First-principles data

PtGeF6 (C2/m) by r2SCAN+rVV10 -> formation energy -2.02 eV per atom